First-principles data

According to r2SCAN+U+V, triclinic ferrous titanate (space group #2) (element: Fe) has a mean Hubbard parameter U from r2SCAN linear-response calculations of 6.81 eV and an average metal–ligand intersite Hubbard V from linear response (r2SCAN) of 0.94 eV.

At the r2SCAN+U+V level, monoclinic FeWCl₆ (space group #9) (element: W) shows a mean Hubbard parameter U from r2SCAN linear-response calculations of 3.62 eV and an average metal–ligand intersite Hubbard V from linear response (r2SCAN) of 0.65 eV.

At the r2SCAN+U+V level, ZrCl3 (space group Pmmn) (element: Zr) shows a mean Hubbard parameter U from r2SCAN linear-response calculations of 3.18 eV and an average metal–ligand intersite Hubbard V from linear response (r2SCAN) of 0.48 eV.

According to r2SCAN+U+V, Ag2CoSe2 (space group Ibam) (element: Co) has a mean Hubbard parameter U from r2SCAN linear-response calculations of 5.25 eV and an average metal–ligand intersite Hubbard V from linear response (r2SCAN) of 0.16 eV.

According to r2SCAN+U+V, trigonal LiScTe₂ (space group #164) (element: Sc) has a mean Hubbard parameter U from r2SCAN linear-response calculations of 4.15 eV and an average metal–ligand intersite Hubbard V from linear response (r2SCAN) of 0.17 eV.

At the r2SCAN+U+V level, VCl2 (space group Pnn2) (element: V) shows a mean Hubbard parameter U from r2SCAN linear-response calculations of 4.99 eV and an average metal–ligand intersite Hubbard V from linear response (r2SCAN) of 0.19 eV.